{"formula": "a free-standing (011) film of 8 cation layers cut from polar orthorhombic (Pca21) Hf0.5Zr0.5O2", "case": "polar axis c, Hf and Zr in alternate planes, with 3 HCl taken up on each face per 37 Å² cell", "xc": "one-shot HSE06 on r2SCAN+rVV10 orbitals and geometries", "remark": "this method missed its lab check; it may have no barrier to the lower form; some molecules are loosely bound and turn easily; sensitive to the arrangement of H; only metastable; the k-mesh can miss a band edge", "ionization energy (IE) from the bulk VBM at the face with negative polarization charge [eV]": 9.20}